Simulation summary

crystal; space group; system; theory; result
GaAl₂BP₄; P3m1, #156; +1.5% biaxial strain in the (0001) plane, other dimensions held; DFT (PBEsol); "ΔE vs. the undeformed cell 5.259 meV atom⁻¹; average of the two in-plane principal stresses (tension taken as positive) 3.121 GPa"
TaRu₂Co; P4/mmm, #123; -; DFT (LDA); volume 13.2 Å3/atom